| compound | symmetry | method | bulk modulus B0 [GPa] |
|---|---|---|---|
| GeMoO4 | C2/m, #12 | r2SCAN+U | 238 |